Calculated properties

WTi2S6 (space group P-31m)
functional: SCAN
near-Fermi-level density of states (DOS, window half-width ≈ 0.2 eV): 0.222 states/eV per atom
largest atomic spin magnetic moment: 1.402 μ_B

Pd5AuBi4 (space group Immm), under 8 GPa pressure
functional: BEEF-vdW
near-Fermi-level density of states (DOS, window half-width ≈ 0.2 eV): 0.444 states/eV per atom